DFT results

Task: estimate the PET-OMat-S (machine-learned potential) result for CuPt-ordered GaInAs$_2$ ((0001)-plane biaxial strain: +0.8%) (remark: without LO-TO splitting).
Answer: highest-frequency Γ mode without LO–TO splitting 230 1/cm